{"formula": "Pt at the coincidence interface of Cu(111) with bcc Ta(110)", "case": "one solute atom per 0.78 nm², matched at 14:10 surface cells, rotated by 10.2°, Ta strained by 3.1% and -2.7%", "xc": "DFT-r2SCAN", "remark": "not checked against measurements; an idealized interface, with no sites tried inside the Ta", "segregation energy from a substitutional site in bulk Cu (negative if bound) (most stable site) [eV]": -0.73}
{"formula": "Ni solute at the Σ3 (112)[1-10] STGB in fcc Cu", "case": "solute coverage of one atom per 0.63 nm²", "xc": "RPBE", "remark": "the same calculation in r2SCAN missed its lab check", "segregation energy from a substitutional site in bulk Cu (negative if bound) (most stable site) [eV]": -0.02}